First-principles data

SOGGA predicts that Br6Cs2MnSr (P-3m1) has a magnetic moment of 0.50 μB per atom.
r²SCAN gives the (10-11) surface of Fe3Ga2 (R-3m) (10.1 Å film) a magnetic moment of 1.51 μB per atom.